Calculated properties

| formula | case | functional | remark | interlayer binding energy per unit area per interface [meV/Å^2] |
|---|---|---|---|---|
| a 5-layer stack of WSe2 in AbA BaB AcA CaC AcA stacking | sites lettered from the bottom, anions in capitals | rev-vdW-DF2 | not checked against measurements; sensitive to the choice of valence shells | 22.95 |